Calculated properties

Si at the fcc Rh Σ5 (310)[001] symmetric tilt GB, replacing rhodium 0.6 Å from the grain-boundary plane, one solute atom for every 0.91 nm²
functional: r²SCAN
remark: this method missed its lab check
ΔE_seg (bulk Rh substitutional reference, negative = exothermic segregation): -0.65 eV